θ-Al2O3 (space group C2/m), vacancy of Al next to a vacancy of O, charge +1, spin 1, on the Al site with 4 O at a mean 1.77 Å and the O site with 3 Al at a mean 1.83 Å, about C1 symmetry, nucleus: Al with 4 O at 1.75 to 1.79 Å, 3.41 Å from the atom with the most spin by DD-PBE0 on HSE06 geometries (remark: the isotropic part lacks core polarization) -> isotropic ²⁷Al hyperfine coupling a -8.41 MHz, axial ²⁷Al hyperfine coupling b (A∥ = a + 2b) -0.32 MHz
wurtzite AlN (space group P63mc), Si on Al's site, charge 0, spin 1/2, about Cs symmetry, nucleus: Al with 4 N at 1.88 to 1.95 Å, 2.85 Å from the atom with the most spin, mean of 2 alike by r²SCAN on HSE06 geometries (remark: this charge is never the stable one; the isotropic part lacks core polarization) -> isotropic ²⁷Al hyperfine coupling a 9.71 MHz, axial ²⁷Al hyperfine coupling b (A∥ = a + 2b) 7.76 MHz